Computed values

HISS run on LiB6C [Amm2] finished: calculated band gap by HISS = 2.33 eV, calculated excess of the least direct gap over the band gap by HISS = 0.49 eV
HISS run on Li4Ca3Si2N6 [C2/m] finished: calculated band gap by HISS = 4.19 eV, calculated excess of the least direct gap over the band gap by HISS = 0.08 eV
HISS run on Ga7BN8 [Cm] finished: calculated band gap by HISS = 4.22 eV